Calculated properties

With PBEsol on HSE06 geometries, we obtain for the Sc_Ga–Mn_Ga center in wurtzite gallium(III) nitride (No. 186) (charge +2, spin 1, about Cs symmetry, nucleus: Ga with 4 N at 1.92 to 2.06 Å, 3.27 Å from the atom with the most spin, mean of 2 alike) a quadrupole coupling eQVzz/h of ⁶⁹Ga of 29.8 MHz and a net spin on the atom (in its Voronoi cell) of 0.009 electrons. Calculations on the point defect Ir_Ga in indium gallium zinc oxide (No. 10) (Ga and Zn ordered in rows, charge 0, spin 1, about Cs symmetry, nucleus: Ga with 5 O at 1.86 to 2.21 Å, 3.39 Å from the atom with the most spin, mean of 2 alike) with r2SCAN on HSE06 geometries yield a quadrupole coupling eQVzz/h of ⁶⁹Ga of 12.7 MHz and a net spin on the atom (in its Voronoi cell) of 0.013 electrons.